Computed values

We ran ωB97X-D3(BJ) on gaseous Ti(OMe)2 (name: dimethoxotitanium) and found that its vibrational zero-point energy is 2.263 eV.
When gaseous MoFCl⁺ (quartet, cation of: chlorofluoromolybdenum) is calculated with ωB97X-D3(BJ), the vibrational zero-point energy is 0.087 eV.
We ran ωB97X-D3(BJ) on gaseous NbF4⁺ (singlet, cation of: niobium tetrafluoride) and found that its vibrational zero-point energy is 0.268 eV, its lowest harmonic wavenumber ν̃_min is 196 cm^-1 and its ω_max (harmonic) is 836 cm^-1.
We ran ωB97X-D3(BJ) on gaseous SI2 (name: sulfur diiodide) and found that its vibrational zero-point energy is 0.055 eV.
We ran ωB97X-D3(BJ) on gaseous ZrCl3(NCO) (name: trichloro(isocyanato)zirconium) and found that its vibrational zero-point energy is 0.467 eV, its lowest harmonic wavenumber ν̃_min is 27 cm^-1 and its ω_max (harmonic) is 2339 cm^-1.
We ran ωB97X-D3(BJ) on gaseous CoOCl⁻ (quartet, anion of: chlorooxocobalt) and found that its vibrational zero-point energy is 0.092 eV.
We ran ωB97X-D3(BJ) on gaseous W(C6H6)(CO)2 (name: (benzene)dicarbonyltungsten) and found that its vibrational zero-point energy is 3.251 eV.
When gaseous InHEt⁺ (singlet, cation of: ethylhydridoindium) is calculated with ωB97X-D3(BJ), the vibrational zero-point energy is 1.956 eV.